1. Fe$_2$Pt$_3$Ag intermetallic in #123: r2SCAN meta-GGA B$_0$ 191 GPa
2. NiAgAu2 in P4/mmm: r2SCAN meta-GGA magnetization M 0.00 μB per atom